DFT results

GGA-PBEsol predicts that WMoSi4 in P2 (-1.6% biaxial strain in the (001) plane) has a mean atomic volume of 13.0 Å^3/atom.